Calculated properties

| Crystal | Space group | Functional | Remark | Mixing energy relative to LiH and LiI in the Fm$\bar{3}$m structure [meV/atom] |
|---|---|---|---|---|
| cubic HI$_3$Li$_4$ | Pm$\bar{3}$m | vdW-DF-cx | doubtful: the cell and its end members may not have kept one structure | 180.1 |
| cubic H$_3$ILi$_4$ | Pm$\bar{3}$m | vdW-DF-cx | doubtful: the cell and its end members may not have kept one structure | 348.6 |